ErNiAs (space group F-43m) was studied in PBEsol, where its elastic constant C12 equals 62.80 GPa, its elastic constant C44 equals 32.48 GPa, its largest spin moment on one atom equals 2.687 μB, its Poisson's ratio (Hill average) equals 0.321, its longitudinal speed of sound in a polycrystal equals 4.155 km/s and its transverse speed of sound in a polycrystal equals 2.131 km/s.
Rb2CaCl2I2 (space group I4/mmm) was studied in PBEsol, where its formation energy equals -2.0 eV/atom.
MoNiAg2Al6 (space group Amm2) was studied in HSE06 (remark: doubtful: it includes the strain energy of another functional's geometry), where its formation energy equals -0.1 eV/atom.
Within TM, Ba4NiBiO8 (space group Cmmm) is found to have a density of states within about 0.4 eV of the Fermi level of 0.153 states/eV per atom.
Au2CuSn (space group Fm-3m) was studied in r2SCAN+rVV10, where its volume equals 18 Å³/atom.
Hf6Sn2As (space group P-62m) was studied in HISS+SOC, where its volume equals 21 Å³/atom.
ordered Si0.5Sn0.5 (space group F-43m) (+1.5% biaxial strain in the (111) plane, other dimensions held) was studied in PET-OMat-S (machine-learned potential), where its energy relative to the unstrained cell equals 5.121 meV/atom and its mean in-plane stress, positive in tension equals 1.851 GPa.
Within vdW-DF-C09, Ge3TeSSe4 (space group P3m1) is found to have a density of states within about 0.2 eV of the Fermi level of 0.336 states/eV per atom.
Sr3V2O8 (space group C2) (+0.8% biaxial strain in the (001) plane) was studied in r²SCAN (remark: doubtful), where its hole mass (harmonic mean over directions) equals 2.169 m_e.
ordered Cd0.4Zn0.6Te (space group I-4m2) was studied in Stillinger-Weber (force field), where its lowest optical phonon at the zone centre (negative if imaginary) equals 37.93 cm⁻¹.
Ag3Rh3Ir6Al4 (space group Cm) (at 6 GPa) was studied in PBEsol, where its density of states within about 0.4 eV of the Fermi level equals 0.837 states/eV per atom.
Ga2SnTe (space group I-42d) was studied in r²SCAN, where its lattice constant a equals 6.193 Å, its lattice constant c equals 12.49 Å, its density equals 5.349 g/cm³, its mean distance to the nearest neighbour equals 2.658 Å, its shortest distance from Te to its first shell of neighbours equals 2.757 Å and its longest distance from Te to its first shell of neighbours equals 2.757 Å.